First-principles data

* Cu2HgPbS4 (I-42m): GGA-PBEsol volume 21.6 Å³ per atom
* AsClI2Mg2Zn (Pm): r²SCAN static dielectric constant 6.7
* Br6LiRu (R-3): SevenNet-l3i5 (machine-learned potential) (remark: not the ground state) formation energy -0.56 eV per atom
* Zr3TaC (Pm-3m): TM formation energy -0.20 eV per atom
* Al2Ga4NSb5 (P3m1): vdW-DF-cx volume 26.8 Å³ per atom
* Al6AsP2Sb3 (C2/m): r²SCAN mean distance from the Al site to its 6 nearest neighbours 2.723 Å
* La4Ti3O12 (R-3), +1.2% biaxial strain in the (11-20) plane: r²SCAN static dielectric constant 70.3
* LaPd2Ti (P4/mmm): r²SCAN density of states within about 0.2 eV of the Fermi level 0.781 states/eV per atom, mean Fermi velocity 4.178 10⁵ m/s, Drude plasma energy (mean over directions) 4.791 eV, Drude plasma energy (in the basal plane) 5.330 eV, Drude plasma energy (along c) 3.471 eV, resistivity times mean free path, ρλ (mean over directions) 11.44 10⁻¹⁶ Ω m²
* Ag3Al2GaO6 (C2/m): GGA-PBEsol static dielectric constant 11.0
* YHfIr2 (P4/mmm): GGA-PBEsol density of states within about 0.2 eV of the Fermi level 0.620 states/eV per atom, mean Fermi velocity 3.838 10⁵ m/s, shear modulus (Hill average) 56.77 GPa, Young's modulus (Hill average) 153.3 GPa, elastic constant C11 226.1 GPa, elastic constant C12 128.9 GPa
* BaGe2Si2 (P-3m1): HSE calculated band gap 0.00 eV
* Y2AgGa (Amm2): HSE bulk modulus 66 GPa
* GeMn3 (Fm-3m): MACE-MPA-0 (machine-learned potential) (remark: without LO-TO splitting) highest zone-center phonon 235 cm⁻¹
* CoNiS2 (P-4m2), uniaxial [100] strain of +1.5%, laterally clamped: rVV10 magnetic moment 0.00 μB per atom
* CsH3Na2 (Immm): HSE calculated smallest direct gap 4.384 eV
* Cl2La2SSe (Pmn2_1): r²SCAN density 5.142 g/cm³, mean distance to the nearest neighbour 2.945 Å, lattice constant a 4.326 Å, lattice constant b 7.554 Å, lattice constant c 9.085 Å, mean distance from Se to its 5 nearest neighbours 3.163 Å